According to PBE+D3(BJ), orthorhombic S2Si (-1.2% (100) biaxial strain) has a maximum first-shell bond length around sulfur of 2.137 Å and a strain along the (100) plane normal of 0.775 %.